Formula	Symmetry	System	Method	Remark	Result
W(100)/monolayer BiOI junction	-	-	r2SCAN+rVV10 with HSE06 band edges	the sheet didn't stay whole; this method failed a lab check: a barrier's change between two contacts, against spectra	electron barrier -0.773 eV
Ga2TiO5	C2/c	at T = 300 K	r²SCAN	-	frequency below which heat is carried in 100 nm grains (50%) 106 cm-1; frequency below which heat is carried in 100 nm grains (90%) 340 cm-1
ZnSnSbAs	Cc	Mn replacing Sn (Mn_Sn), at the allowed chemical potentials that minimize its formation energy	r2SCAN+rVV10 with HSE06 band edges	further charges may be stable	formation energy with Fermi level at valence band top (charge -1) 1.19 eV
BaAuAl	P4/nmm	197Au Mössbauer spectrum	r²SCAN	-	quadrupole splitting (Au) 0.64 mm/s; field gradient Vzz (Au) 6.02 ×10²¹ V/m²; field gradient's asymmetry (Au) 0.00
V2WO8	Cm	Nb replacing W (Nb_W), at the allowed chemical potentials that minimize its formation energy	r2SCAN with HSE06 band edges	-	formation energy with Fermi level at valence band top (charge -1) 2.74 eV
GaP(100) covered by GaAs(100), fit 2	-	-	r2SCAN+rVV10	-	work of separation 2.52 J/m²; interface dipole -0.12 eV
CaPtO3(110) covered by Ba3SiO5(112)	-	-	r2SCAN+rVV10	-	work of separation 0.95 J/m²
Sc2IrPtIn4	Amm2	193Ir Mössbauer spectrum	r²SCAN	-	quadrupole splitting (Ir) 2.26 mm/s; field gradient Vzz (Ir) 14.5 ×10²¹ V/m²; field gradient's asymmetry (Ir) 0.28